Computed values

[DFT-r2SCAN] CaCuF6 (R-3), neutral H interstitial, 32-atom cell: density of states within about 0.4 eV of the Fermi level = 0.225 states/eV per atom, spin polarisation near the Fermi level = 98.44 %, net spin moment of the cell = 5 μB, largest spin moment on one atom = 0.787 μB
[DFT-HSE06] FeMnCs₂C₆N₆ (I4/mmm, No. 139), B substitutional on C (B(C)), sublattice concentration 1/12: net spin moment of the cell = 3 μB, largest spin moment on one atom = 1.800 μB